First-principles data

wurtzite AlN in P63mc, Hf on Al's site next to Si on Al's site, charge +1, spin 1/2, about C1 symmetry, nucleus: Al with 4 N at 1.88 to 1.91 Å, 5.33 Å from the atom with the most spin by DD-PBE0 on HSE06 geometries (remark: sensitive to the k-mesh) => ²⁷Al quadrupolar coupling constant 1.68 MHz, net spin within the atom's Voronoi cell 0.004 electrons